First-principles data

| formula | symmetry | system | method | result |
|---|---|---|---|---|
| In2Ga2PSb3 | Amm2 | - | r2SCAN | lattice constant a 4.345 Å; lattice constant b 8.767 Å; lattice constant c 12.42 Å |
| GaCuPd2Sc4 | #166 | neutral Pd_Sc (8-fold site), simulation box of 32 atoms | LDA | density of states within about 0.4 eV of the Fermi level 0.720 states/eV per atom |